DFT results

- phenacite-type Ge<sub>3</sub>N<sub>4</sub>, small electron polaron: r2SCAN (remark: no self-trapped carrier was found) trapping energy 0.00 eV
- triclinic C<sub>15</sub>H<sub>10</sub>Cl<sub>2</sub>O [#2], small hole polaron: r²SCAN+rVV10 (remark: no self-trapped carrier was found) trapping energy 0.00 eV
- monoclinic TeOF<sub>2</sub> [#4], small electron polaron: r²SCAN+rVV10 trapping energy 1.35 eV, E<sub>c</sub> − E<sub>t</sub> 3.50 eV, structural distortion energy ΔE<sub>dist</sub> 2.15 eV, hopping activation energy E<sub>a</sub> 0.74 eV
- Na2LuMoO4(PO4) [Ibca], self-trapped hole: r2SCAN trapping energy 0.95 eV, level energy relative to the VBM (E − E<sub>VBM</sub>) 2.46 eV, structural distortion energy ΔE<sub>dist</sub> 1.51 eV
- orthorhombic Mg<sub>2</sub>CdSeS<sub>2</sub> [#36], small electron polaron: r²SCAN+rVV10 (remark: no self-trapped carrier was found) trapping energy 0.00 eV
- Al2TeSe2 [I41md], self-trapped electron: r²SCAN+rVV10 trapping energy 0.14 eV, E<sub>c</sub> − E<sub>t</sub> 1.12 eV, structural distortion energy ΔE<sub>dist</sub> 0.98 eV
- cubic GaAl<sub>3</sub>P<sub>4</sub> [#215], small electron polaron: r2SCAN (remark: no self-trapped carrier was found) trapping energy 0.00 eV
- chalcopyrite CuInS<sub>2</sub>, small hole polaron: r2SCAN (remark: no self-trapped carrier was found) trapping energy 0.00 eV
- monoclinic HfS<sub>3</sub> [#11], small electron polaron: r²SCAN+rVV10 trapping energy 0.04 eV, E<sub>c</sub> − E<sub>t</sub> 0.95 eV, structural distortion energy ΔE<sub>dist</sub> 0.91 eV
- Zn4Te3Se [P-43m], self-trapped hole: r²SCAN+rVV10 (remark: no self-trapped carrier was found) trapping energy 0.00 eV
- triclinic GaPSeS<sub>3</sub> [#1], small electron polaron: r2SCAN trapping energy 0.23 eV, E<sub>c</sub> − E<sub>t</sub> 1.35 eV, structural distortion energy ΔE<sub>dist</sub> 1.12 eV
- chalcopyrite BeSnAs2 [I-42d], self-trapped electron: r2SCAN (remark: no self-trapped carrier was found) trapping energy 0.00 eV